First-principles data

alpha-Al₂O₃, nearest-neighbor Y_Al–La_Al pair, lowest formation energy configuration for each q / r2SCAN (remark: the supercell may bias an open shell's anisotropy; not checked against measurements) / lowest principal value of the elastic dipole tensor for q = +1, E_F = E_VBM (positive = expansive) 35.0 eV / intermediate principal value of the elastic dipole tensor (positive = expansive) for charge state +1, Fermi level at the VBM 52.8 eV / largest principal value of the elastic dipole tensor in charge state +1 with the Fermi level at the VBM (positive for lattice expansion) 56.6 eV
beta-Ga₂O₃ (C2/m), nearest-neighbor Zn_Ga–Cl_O pair, lowest formation energy configuration for each q / DD-r²SCAN (remark: not checked against measurements) / lowest principal value of the elastic dipole tensor for q = +2, E_F = E_VBM (positive = expansive) 6.7 eV / intermediate principal value of the elastic dipole tensor (positive = expansive) for charge state +2, Fermi level at the VBM 18.4 eV / largest principal value of the elastic dipole tensor in charge state +2 with the Fermi level at the VBM (positive for lattice expansion) 22.3 eV
monoclinic O₂Zr, nearest-neighbor C_O–Al_Zr pair, lowest formation energy configuration for each q / DD-r²SCAN (remark: not checked against measurements) / lowest principal value of the elastic dipole tensor for q = +3, E_F = E_VBM (positive = expansive) -3.4 eV / intermediate principal value of the elastic dipole tensor (positive = expansive) for charge state +3, Fermi level at the VBM 6.0 eV / largest principal value of the elastic dipole tensor in charge state +3 with the Fermi level at the VBM (positive for lattice expansion) 10.1 eV
Si, nearest-neighbor Se_Si–S_Si pair, lowest formation energy configuration for each q / r2SCAN / lowest principal value of the elastic dipole tensor for q = +1, E_F = E_VBM (positive = expansive) -0.8 eV / intermediate principal value of the elastic dipole tensor (positive = expansive) for charge state +1, Fermi level at the VBM -0.8 eV / largest principal value of the elastic dipole tensor in charge state +1 with the Fermi level at the VBM (positive for lattice expansion) 10.9 eV
AlN, nearest-neighbor Nᵢ–Y_Al pair, lowest formation energy configuration for each q / r2SCAN (remark: not checked against measurements) / lowest principal value of the elastic dipole tensor for q = -1, E_F = E_VBM (positive = expansive) 11.8 eV / intermediate principal value of the elastic dipole tensor (positive = expansive) for charge state -1, Fermi level at the VBM 39.9 eV / largest principal value of the elastic dipole tensor in charge state -1 with the Fermi level at the VBM (positive for lattice expansion) 40.2 eV
wurtzite GaN (P63mc), Ge on Ga's site next to interstitial N, in its lowest form at each charge / r2SCAN (remark: the pair may not be bound; not checked against measurements) / lowest principal value of the elastic dipole tensor for q = +2, E_F = E_VBM (positive = expansive) 12.0 eV / intermediate principal value of the elastic dipole tensor (positive = expansive) for charge state +2, Fermi level at the VBM 15.2 eV / largest principal value of the elastic dipole tensor in charge state +2 with the Fermi level at the VBM (positive for lattice expansion) 22.6 eV
zinc-blende GaAs (F-43m), Mg on Ga's site next to a vacancy of As, in its lowest form at each charge / r2SCAN / lowest principal value of the elastic dipole tensor for q = -1, E_F = E_VBM (positive = expansive) -10.6 eV / intermediate principal value of the elastic dipole tensor (positive = expansive) for charge state -1, Fermi level at the VBM -10.5 eV / largest principal value of the elastic dipole tensor in charge state -1 with the Fermi level at the VBM (positive for lattice expansion) -2.1 eV
HfZrO4 (Pc), C on O's site next to Mg on Hf's site, an ordered alloy, in its lowest form at each charge / HSE06 (remark: not checked against measurements) / lowest principal value of the elastic dipole tensor for q = -2, E_F = E_VBM (positive = expansive) -3.5 eV / intermediate principal value of the elastic dipole tensor (positive = expansive) for charge state -2, Fermi level at the VBM 15.2 eV / largest principal value of the elastic dipole tensor in charge state -2 with the Fermi level at the VBM (positive for lattice expansion) 20.1 eV
4H-SiC (P63mc), C on Si's site next to vanadium (V, which isn't a vacancy) on Si's site, in its lowest form at each charge / DD-r²SCAN (remark: not checked against measurements) / lowest principal value of the elastic dipole tensor for q = -1, E_F = E_VBM (positive = expansive) -7.7 eV / intermediate principal value of the elastic dipole tensor (positive = expansive) for charge state -1, Fermi level at the VBM -5.9 eV / largest principal value of the elastic dipole tensor in charge state -1 with the Fermi level at the VBM (positive for lattice expansion) -3.1 eV
monoclinic HfO2 (P21/c), Sc on Hf's site next to interstitial Cu, in its lowest form at each charge / r2SCAN (remark: not checked against measurements) / lowest principal value of the elastic dipole tensor for q = +2, E_F = E_VBM (positive = expansive) 2.2 eV / intermediate principal value of the elastic dipole tensor (positive = expansive) for charge state +2, Fermi level at the VBM 7.5 eV / largest principal value of the elastic dipole tensor in charge state +2 with the Fermi level at the VBM (positive for lattice expansion) 11.8 eV
tetragonal GeO₂, Rh_Ge center, lowest formation energy configuration for each q / DD-r²SCAN (remark: not checked against measurements) / lowest principal value of the elastic dipole tensor for q = -1, E_F = E_VBM (positive = expansive) 6.0 eV / intermediate principal value of the elastic dipole tensor (positive = expansive) for charge state -1, Fermi level at the VBM 11.0 eV / largest principal value of the elastic dipole tensor in charge state -1 with the Fermi level at the VBM (positive for lattice expansion) 13.8 eV